{"compound": "reaction Mo(CH2CHCH2)Cp(CO)2* + O* → Mo(CH2CHCH)Cp(CO)2* + OH* on Mo(110) precovered with 9.1 O per nm²", "system": "supercell area of 1.75 nm²", "method": "rev-vdW-DF2", "remark": "the layer rearranges into a higher form than its reference, and a lower one may exist", "C-H separation at the saddle point for the dissociating bond [Å]": 1.52, "H-O bond length in the transition state (forming bond) [Å]": 1.22, "TS imaginary mode frequency with a frozen slab (absolute value) [cm-1]": 1534, "net QTAIM charge on the adsorbate in the transition state [e]": -3.05, "E_ZPE(TS) − E_ZPE(IS) [eV]": -0.11}
{"compound": "hydroxylated β-Ga2O3(010), with 5.8 terminal OH and 5.8 bridging OH per nm², after adsorbing 5.8 HF per nm²", "system": "reaction HF(g) → HF(surface, split or whole), 1.37 nm² cell", "method": "r2SCAN+rVV10", "remark": "not checked against measurements; the starting surface has a lower form", "average ΔE of reaction over the coverage range from zero to the present coverage [eV]": -1.31, "avg. reaction energy, initial coverage 4.4 nm⁻², final coverage as stated [eV]": -1.13}
{"compound": "a-In-Sn-O (In:Sn = 1:1) containing an H_i defect", "system": "q = +1, hydroxyl site: O coordinated by Sn (2.04 Å), In (2.18 Å), In (2.24 Å), next O 1.77 Å away from H", "method": "DFT (r2SCAN)", "remark": "a learned potential made the glass; this method's wavenumbers just missed their lab check", "harmonic O–H stretch wavenumber [cm-1]": 3186, "length of the O–H bond [Å]": 0.993, "net atomic charge of H from Bader analysis [e]": 0.64}
{"compound": "gas-phase dissociative electron attachment e⁻ + WO2(OtBu)2 → WO2(OtBu)⁻ + OtBu", "method": "PBE0-D3(BJ)//ωB97X-D3(BJ)", "remark": "not checked against measurements", "thermochemical threshold E_th(0 K) [eV]": 2.83}
{"compound": "the reaction Ru(dmbd)(CO)* → Ru(CO)* + dmbd* on Al/Ru-terminated RuAl(110)", "system": "dmbd: 2,3-dimethylbutadiene", "method": "optB88-vdW//rev-vdW-DF2", "remark": "this method puts whole depositions too far uphill", "reaction energy at infinite separation of the adsorbed species [eV]": 0.53}
{"compound": "amorphous 2:1:2 indium-gallium-zinc oxide", "system": "O atom (bonded to 3 In and 1 Ga at 2.04 to 2.29 Å), pristine, quenched model 7", "method": "LAK on r2SCAN geometries", "remark": "such values missed their lab check; a learned potential made the glass", "¹⁷O C_Q [MHz]": -2.75}
{"compound": "amorphous 1:4:1 indium-gallium-zinc oxide", "system": "Ga atom (bonded to 5 O and 1 H; to 5 O without the defect; 1.65 Å from the defect) at interstitial H (charge -1; as H on metal; nearest metals Ga at 1.6 Å, Ga at 1.6 Å, Ga at 2.5 Å, Ga at 3.1 Å and Ga at 3.3 Å)", "method": "LAK on r2SCAN geometries", "remark": "such values missed their lab check; a learned potential made the glass; usually not the lowest form at this charge; includes a lasting rearrangement of the glass", "⁷¹Ga C_Q [MHz]": 11.9}
{"compound": "Si3Ge (P-4m2) with Zn on 2.08% of the Si sites (7.5×10²⁰ cm⁻³)", "system": "ordered alloy, periodic array of neutral dopants, site beside 2 Si and 2 Ge, at the undoped r2SCAN lattice, site symmetry mm2, no spin-orbit coupling", "method": "HSE06 on r2SCAN geometries", "remark": "not checked against measurements", "calculated intrinsic band gap of the host material [eV]": 0.907}
{"compound": "SiH3SiH2 adsorbed on Si-terminated TaSi2(10-12) precovered with 7.9 CH3O per nm²", "system": "1.53 nm² cell", "method": "rev-vdW-DF2", "remark": "the surface itself rearranges; an adsorbed state may be short-lived; the layer has a lower arrangement that the search missed; the search may have missed a lower arrangement of the layer; may include a further rebuilding of the surface", "shortest bond between an Si atom of the adsorbate and an Si atom of the surface [Å]": 2.37, "shortest Si–Ta bond length between adsorbate and surface [Å]": 2.66, "shortest H–Ta bond length between adsorbate and surface [Å]": 1.83, "shortest H–Si bond length between adsorbate and surface [Å]": 1.88, "d_max(Si-H) within the adsorbate [Å]": 1.89, "d_Si–Si of the adsorbed species [Å]": 2.36}
{"compound": "BH₂ adsorbed on Ru(0001) precovered with 1.3 hfac per nm²", "system": "1.59 nm² cell, hfac: hexafluoroacetylacetonate", "method": "optB88-vdW//rev-vdW-DF2", "remark": "the same calculation in rev-vdW-DF2 missed its lab check on clean surfaces", "reaction energy of formation from gaseous BH₃ and gaseous H₂ [eV]": -2.14}
{"compound": "amorphous InGaZnO₄ quenched at 3 K/ps", "system": "Zn atom (bonded to 4 O; 2.89 Å from the defect) at an O vacancy (charge +2; the missing O was bonded to 1 In and 1 Ga; nearest metals In at 2.3 Å, Zn at 2.9 Å, Ga at 3.1 Å, In at 3.2 Å and In at 3.3 Å)", "method": "DFT (r2SCAN)", "remark": "not checked against measurements; a learned potential made the glass; includes a lasting rearrangement of the glass; without the cell's charged background, about 0.2 eV higher per unit of positive charge; with the core hole its sign may differ", "initial-state ΔBE(Zn 1s) vs. the Zn mean in the defect-free film [eV]": 0.25, "initial-state Zn 1s core-level binding energy shift relative to the same atom in the defect-free structure [eV]": 0.23}
{"compound": "bare θ-TaN(0001), ending in Ta", "system": "ordered monolayer of the phosphonic acid C8H19O3P (R-PO(OH)2 → RPO3H* + ½ H2, R = octyl), packing density 3.36 molecules/nm², 1 per supercell", "method": "r2SCAN+rVV10 on rev-vdW-DF2 geometries", "remark": "not checked against measurements; the uncoated surface has a lower, rebuilt form; a packing that reacted further is lower, so the layer may not last", "energy of reaction per attached molecule starting from the unfunctionalised substrate and the gas (negative if downhill) [eV]": -3.64}
{"compound": "conversion of adsorbed Ir(CH₂CHCH₂)₃ and adsorbed oxygen into adsorbed Ir(CH₂CHCH₂)₂ and adsorbed CH₂CH(CH₂)O on Ir(100)", "method": "optB88-vdW//rev-vdW-DF2", "remark": "this method puts whole depositions too far uphill", "reaction energy at infinite separation of the adsorbed species [eV]": -3.81}
{"compound": "the aqueous conversion of [Hf(C5H7NO4)(OH)2(H2O)2] (distorted pentagonal bipyramidal, singlet, ligand bound by 1 amine N and 2 carboxyl O) to [Hf(C5H7NO4)(OH)2(H2O)] (octahedral, singlet, ligand bound by 1 amine N and 2 carboxyl O)", "system": "balanced by liquid water; ligand, in any protonation state: L-glutamate", "method": "ωB97M-V/SMD//B3LYP-D4 with no outer waters", "remark": "not checked against measurements", "standard Gibbs energy change at 25 °C [kJ/mol]": -2.0}
{"compound": "glassy HfAl₂O₅", "system": "one Ar atom, energetically preferred site in one glass model, centered 2.11 Å from the nearest atom of the unperturbed network, closest approach Ar–O at 2.59 Å, guest at rest", "method": "r2SCAN+rVV10", "remark": "a learned potential made the glass; bonds of the glass change", "Bader atomic charge Q(Ar) [e]": -0.04, "maximum displacement d_max of any glass atom [Å]": 0.65, "ΔE_strain of the amorphous host [eV]": 0.57}
{"compound": "β-Si₃N₄(0001) with 6.0 NH₂/nm² and 6.0 NH/nm²", "system": "band of the antisymmetric N-H stretch of weakly hydrogen-bonded NH2 bonded to Si (4 modes per cell) at the reacting site before the step Ru(chd)(CO)3 → Ru(chd)(CO)2* + CO (chd = 1,3-cyclohexadiene), 1.5 nm² surface cell", "method": "rev-vdW-DF2", "mean internuclear distance r of the bonds taking part in the stretch [Å]": 1.021}
{"compound": "amorphous 4:2:3 indium-gallium-zinc oxide", "system": "In atom (bonded to 6 O; 3.81 Å from the defect) at interstitial H (charge -1; as H on metal; nearest metals Zn at 1.6 Å, In at 2.0 Å, Zn at 2.7 Å, Zn at 2.8 Å and Zn at 3.1 Å)", "method": "DFT (r2SCAN)", "remark": "such values missed their lab check, which had only other elements; a learned potential made the glass; usually not the lowest form at this charge; includes a lasting rearrangement of the glass", "C_Q(¹¹⁵In) [MHz]": 117, "EFG asymmetry parameter η": 0.39}
{"compound": "low quartz (silicon(IV) oxide)", "system": "defect pair of a C dopant on a Si site and a S dopant on an O site, lowest formation energy configuration for each q", "method": "DFT (r2SCAN)", "remark": "not checked against measurements", "V_rel (q = 0) [Å^3]": -5.5, "slope of the defect formation energy versus biaxial strain in the (001) plane (tensile positive) for charge state 0 [meV/%]": 15, "rate of change of the formation energy with uniaxial-stress tensile strain along [100], q = 0, lowest value over orientations [meV/%]": -16, "highest slope of formation energy vs. tensile strain among defect orientations, uniaxial stress along [100], charge 0 [meV/%]": 51}
{"compound": "rutile TiO2", "space_group": "P42/mnm", "system": "Ta on Ti's site, charge 0, spin 1/2, about C2v symmetry, nucleus: Ti with 6 O at 1.92 to 2.00 Å, 3.56 Å from the atom with the most spin, mean of 2 alike", "method": "hybrid DFT (HSE06)", "remark": "hardly checked against measurements for such a metal; the defect's images may have set the spin's place; much of the isotropic part may be the PAW potential's error; the orbital term is left out, and may be large", "⁴⁷Ti principal hyperfine coupling constant (smallest in magnitude) [MHz]": -1.98, "principal value of A(⁴⁷Ti) with the second-largest magnitude [MHz]": -2.27, "principal value of A(⁴⁷Ti) with the largest magnitude [MHz]": -3.31, "core-polarization contribution to the ⁴⁷Ti isotropic hyperfine coupling [MHz]": 1.05}
{"compound": "cubic GaAl₃P₄", "space_group": "P4̄3m", "system": "interstitial Co atom, ordered alloy, under the most favorable growth conditions for the defect, Δμ_Co = -0.33 eV relative to the elemental phase", "method": "r2SCAN with HSE06 band edges", "remark": "a lower state may be missing; an unsure finite-size correction; not checked against measurements", "formation energy (charge +3, Fermi level at VBM) [eV]": 1.33}
{"compound": "gas-phase dissociation PtHMe(cod) → PtMe(cod) + H", "system": "cod: 1,5-cyclooctadiene", "method": "PBE0-D3(BJ)//ωB97X-D3(BJ)", "remark": "not checked against measurements", "BDE at 0 K [eV]": 3.39}
{"compound": "Si–O bond cleavage in Si(OH)₂F-OSiH₃ (a cluster model of SiO₂) by HF₂⁻ in aqueous solution", "system": "extra explicit waters: 4, etchant: 1 M, mechanism: associative", "method": "ωB97M-V/C-PCM//B3LYP-D4", "remark": "this method missed its lab check", "free energy of activation ΔG_act (25 °C, max. rise from reactants or any prior minimum) [kJ/mol]": 32.3, "log10 of the reaction rate per bond in 1/s from the Eyring equation at 25 °C with 1 M etchant": 7.1}
{"compound": "Au(111) surface carrying 6.9 adsorbed fluorine atoms per nm², with no termination before adsorption", "system": "0.87 nm² supercell", "method": "r2SCAN+rVV10", "remark": "a rebuilt layer, which a real surface needn't reach; from a provisional projection", "avg. ICOHP(Au–Au) of intact backbonds before modification (lifted surface Au bound to 2 added F) [eV]": -0.74, "average ICOHP per intact back bond to Au on the modified surface (raised surface Au coordinated by 2 added F) [eV]": -0.61}
{"compound": "amorphous Ga-Zn oxide (Ga:Zn = 1:2)", "system": "O atom (bonded to 1 Ga and 2 Zn; 2.67 Å from the defect) at an O vacancy holding one H (charge -1; as H on metal; the missing O was bonded to 1 Ga and 2 Zn; nearest metals Zn at 1.4 Å, Ga at 1.6 Å, Zn at 2.3 Å, Zn at 3.2 Å and Zn at 3.3 Å)", "method": "DFT (r2SCAN)", "remark": "not checked against measurements; a learned potential made the glass; metals trap two of the electrons, and in HSE06 such forms are almost never as stable as charge +1; without the cell's charged background, about 0.2 eV higher per unit of positive charge; with the core hole its sign may differ", "initial-state ΔBE(O 1s) vs. the O mean in the defect-free film [eV]": -0.25, "initial-state O 1s core-level binding energy shift relative to the same atom in the defect-free structure [eV]": -0.04}
{"compound": "the gas-phase dissociation ScEt2(NH2) → ScEt(NH2) + C2H5", "method": "r2SCAN-D4//ωB97X-D3(BJ)", "remark": "not checked against measurements", "BDE at 0 K [eV]": 2.72}
{"compound": "a-In-Zn-O (In:Zn = 1:1) containing an O_i defect", "system": "at a site where it rests at charge 0 as a peroxide ion, with O bonded to Zn at 1.99 Å, Zn at 2.16 Å, In at 2.21 Å, and O bonded to Zn at 2.12 Å, Zn at 2.19 Å, In at 2.30 Å", "method": "hybrid DFT (HSE06)", "remark": "a learned potential made the glass; not checked against measurements, and a related check on crystals missed; a single hole may be bound too weakly; one site in one model; includes a lasting rearrangement of the glass", "acceptor level (0/-) below E_c [eV]": 0.32, "double acceptor level (-/2-) below E_c [eV]": 1.02, "double acceptor level (-/2-) above E_v [eV]": 1.05}
{"compound": "adsorbate-free Ta(110) surface", "system": "ordered monolayer of the phosphonic acid C2H7O3P (R-PO(OH)2 → RPO3H* + ½ H2, R = ethyl), packing density 4.35 molecules/nm², 1 per supercell", "method": "rev-vdW-DF2", "remark": "this kind of calculation missed its lab check; such changes were mostly too negative", "change in work function after coating (Δφ) [eV]": -2.57}
{"compound": "4H-carborundum", "system": "defect pair of a B dopant on a C site and a Be dopant on a Si site, 4H polytype, charge -1, on the C site with 4 Si at 1.89 Å and the Si site with 4 C at 1.89 to 1.90 Å, atom: Be with 3 C at 1.80 Å, part of the defect", "method": "HSE06 ΔSCF on r2SCAN geometries", "remark": "such values missed their lab check, which had only other elements", "Be 1s binding energy minus that of beryllium substituting for silicon in charge state -2 [eV]": 1.12}
{"compound": "cluster of 3 Co atoms on Si(100)-(2×1) whose dimers each bear one OH group and one H atom, with the OH groups confined to one side of the row", "system": "energetically lowest form found, including reactive binding to the surface", "method": "DFT-PBEsol", "remark": "the same calculation in r2SCAN+rVV10 missed its lab check; may include a change of the surface itself; an atom lies within the surface; the lowest form lies wholly beneath the top layer; it reacts with the surface, and a lower structure may well be missing", "excess energy per atom relative to the bulk metal [eV]": 0.78, "cluster binding energy per atom with respect to atoms in vacuum (> 0 if bound) [eV]": 5.04}
{"compound": "dissociative ionization channel e⁻ + Mn(CF₃)(CO)₄ → Mn(CF₃)(CO)₃⁺ + CO + 2e⁻ (gas phase, rearranged cation)", "method": "ωB97M-V//ωB97X-D3(BJ)", "remark": "not checked against measurements; far from the other functionals; a ground state's spin is unsure", "thermochemical threshold E_th(0 K) [eV]": 8.35}
{"compound": "monoclinic hafnium(IV) oxide", "space_group": "P2₁/c", "system": "defect pair of a Ba dopant on a Hf site and an interstitial H atom, charge 0, spin 1/2, about C1 symmetry, nucleus: Hf with 7 O at 2.00 to 2.77 Å, 2.77 Å from the atom with the most spin", "method": "PBEsol on HSE06 geometries", "remark": "this charge is never the stable one", "net unpaired spin inside the atomic Voronoi polyhedron [electrons]": -0.005}
{"compound": "Si–Si bond cleavage by water in the Si cluster model Si(SiH₃)(OH)₂-SiH₃ in the aqueous phase", "system": "direct pathway with no adduct intermediate, in pure water, 2 extra water molecules treated explicitly", "method": "ωB97M-V/C-PCM//B3LYP-D4", "remark": "this method missed its lab check", "reactant-complex free energy at 25 °C, referenced to the free reactants [kJ/mol]": 10.1, "Gibbs energy at 25 °C of transition state 1 (Si–O formation with Si–Si scission) with respect to the infinitely separated reactants [kJ/mol]": 102.8, "ΔG(separated reactants → intermediate) at 25 °C, with the bond cleaved and a new substituent on the central atom [kJ/mol]": 92.2, "ΔG(separated reactants → TS2) at 25 °C (H transfer) [kJ/mol]": 97.7, "relative free energy of the product complex (PC) at 25 °C, with the sum of the isolated reactants set to zero [kJ/mol]": -98.3}